## SrSnS2F in P4/nmm
DFT (r2SCAN) results
formation energy per atom: -2.0 eV/atom

## Nb6Ta5Ti intermetallic in Immm
DFT-PBEsol results
formation energy per atom: 0.0 eV/atom

## Cu2Sn3 in P63/mmc
hybrid DFT (HSE06) results
remark: doubtful: it includes the strain energy of another functional's geometry
formation energy per atom: 0.0 eV/atom

## YPt3P in I4mm
PET-OMAD-S (machine-learned potential) results
formation energy per atom: -1.0 eV/atom

## BaAl2Se4 (barium aluminum selenide) in Cccm
DFT-PBEsol results
formation energy per atom: -1.3 eV/atom

## Cs2CaCl2IBr in Cmcm
hybrid DFT (HSE06) results
formation energy per atom: -2.2 eV/atom

## Zr3Ni2Si4 (zirconium nickel silicide) in C2/m
DFT (LDA) results
remark: doubtful: it includes the strain energy of another functional's geometry
formation energy per atom: -0.9 eV/atom

## Sc2ZrGa2 intermetallic in P4/mbm
DFT (LDA) results
remark: doubtful: it includes the strain energy of another functional's geometry
formation energy per atom: -0.5 eV/atom

## Nb2MoS5Se in Cm
rVV10 results
formation energy per atom: -1.0 eV/atom

## Ta2AuAl in P4mm
MACE-MPA-0 (machine-learned potential) results
formation energy per atom: -0.2 eV/atom

## TaMoS4 (tantalum molybdenum sulfide) in Pmma
r2SCAN+rVV10 results
formation energy per atom: -1.2 eV/atom

## InGa2Al2P5 (indium gallium aluminum phosphide) in I-4m2
MACE-MPA-0 (machine-learned potential) results
formation energy per atom: -0.5 eV/atom

## molybdenum digermanide (MoGe2) in P6222
DFT (r2SCAN) results
formation energy per atom: -0.1 eV/atom

## MnPdNi6 intermetallic in P-6m2
PET-OMat-S (machine-learned potential) results
formation energy per atom: 0.0 eV/atom

## Mn2Si3Ge in Amm2
DFT-PBEsol results
formation energy per atom: -0.3 eV/atom

## AgAl3 in Pmmn
MACE-MPA-0 (machine-learned potential) results
formation energy per atom: 0.0 eV/atom

## RbCO2 in Pbam
DFT (LDA) results
remark: doubtful: it includes the strain energy of another functional's geometry
formation energy per atom: -1.8 eV/atom

## ZrNbFe2P2 (zirconium niobium iron phosphide) in Pmn21
hybrid DFT (HSE06) results
remark: doubtful: it includes the strain energy of another functional's geometry
formation energy per atom: -0.6 eV/atom

## lead(IV) sulfide (PbS2) in Pnnm
MS2 results
remark: doubtful: it includes the strain energy of another functional's geometry
formation energy per atom: -0.3 eV/atom

## HfFe4Ge6 (hafnium iron germanide) in I-42m
LAK results
remark: doubtful: it includes the strain energy of another functional's geometry
formation energy per atom: 0.3 eV/atom

## ZrTeSe4 in C2/m
r2SCAN+rVV10 results
remark: doubtful: it includes the strain energy of another functional's geometry
formation energy per atom: -0.8 eV/atom

## ZrAgAl intermetallic in P63/mmc
rev-vdW-DF2 results
remark: doubtful: it includes the strain energy of another functional's geometry
formation energy per atom: -0.3 eV/atom

## Sc8Ag4ZnCd3 intermetallic in Fmm2
DFT (r2SCAN) results
formation energy per atom: -0.3 eV/atom

## Au3Ag2 in I4/mmm
DFT (r2SCAN) results
formation energy per atom: -0.1 eV/atom